{"compound": "wurtzite GaN", "space_group": "P63mc", "system": "Cd on Ga's site next to Zn on Ga's site, charge 0, spin 1, about C1 symmetry, nucleus: Ga with 4 N at 1.90 to 1.95 Å, 3.36 Å from the atom with the most spin", "method": "HSE06 hybrid DFT", "remark": "the isotropic part lacks core polarization", "principal ⁶⁹Ga hyperfine value (smallest in size) [MHz]": -44.2, "principal ⁶⁹Ga hyperfine value (middle in size) [MHz]": -46.5, "principal ⁶⁹Ga hyperfine value (largest in size) [MHz]": -47.0}
{"compound": "AlN", "system": "N_i–Ga_Al center, charge +2, spin 1/2, about C1 symmetry, nucleus: Ga with 3 N at 1.86 to 1.87 Å, part of the defect, 2.44 Å from the atom with the most spin", "method": "HSE06 hybrid DFT", "remark": "the isotropic part lacks core polarization", "principal ⁶⁹Ga hyperfine value (smallest in size) [MHz]": 0.83, "principal ⁶⁹Ga hyperfine value (middle in size) [MHz]": 1.04, "principal ⁶⁹Ga hyperfine value (largest in size) [MHz]": 1.67}
{"compound": "GaAs", "system": "H_i–As_Ga center, charge 0, spin 1/2, about C3v symmetry, nucleus: Ga with 4 As at 2.44 to 2.46 Å and 1 H at 2.62 Å, 2.46 Å from the atom with the most spin, mean of 3 alike", "method": "HSE06 hybrid DFT", "remark": "this charge is never the stable one; the isotropic part lacks core polarization", "principal ⁶⁹Ga hyperfine value (smallest in size) [MHz]": -24.8, "principal ⁶⁹Ga hyperfine value (middle in size) [MHz]": -25.4, "principal ⁶⁹Ga hyperfine value (largest in size) [MHz]": -26.5}
{"compound": "monoclinic Ga2O3", "system": "V_Ga–In_Ga center, charge -1, spin 1, on the Ga site with 4 O at a mean 1.84 Å and the Ga site with 6 O at a mean 2.00 Å, about Cs symmetry, nucleus: Ga with 6 O at 1.97 to 2.00 Å, part of the defect, 3.78 Å from the atom with the most spin", "method": "HSE06 hybrid DFT", "remark": "the isotropic part lacks core polarization", "principal ⁶⁹Ga hyperfine value (smallest in size) [MHz]": -1.01, "principal ⁶⁹Ga hyperfine value (middle in size) [MHz]": -2.10, "principal ⁶⁹Ga hyperfine value (largest in size) [MHz]": -2.15}